First-principles data

We ran r²SCAN+rVV10 on the MgO(111) surface after fluorination (13.1 F in bridging sites per nm²) and adsorption of 4.4 HF per nm² (surface unit cell of 0.92 nm²) (remark: a rebuilt layer, which a real surface needn't reach; from a provisional projection) and found that its mean ICOHP before surface modification of the Mg–F and Mg–O backbonds that stay unbroken (surface Mg that binds 1 of the added F atoms) is -1.37 eV and its avg. ICOHP of intact Mg–F/Mg–O back bonds, after modification, surface Mg with 1 added F is -1.40 eV.